Calculated properties

* zinc-blende GaN (F-43m), +0.5% uniaxial strain along [111]: MACE-MPA-0 (machine-learned potential) strain energy per atom 0.313 meV atom⁻¹, stress along the uniaxial loading direction (positive for tension) 1.702 GPa
* Fe3PdNi2 (C2/m), -1% biaxial strain in the (001) plane: WC electronic DOS in a window of about ±0.2 eV centered on the Fermi energy 0.799 states/eV per atom, DOS spin polarization near E_F -59.69 %, largest atomic spin magnetic moment 2.770 μB
* Sb4P3I3 (Pm, No. 6): WC (remark: doubtful) electronic DOS in a window of about ±0.4 eV centered on the Fermi energy 0.270 states/eV per atom
* LuPb2NbO6 (P4/mmm, No. 123): PBE average volume per atom 14.7 Å³/atom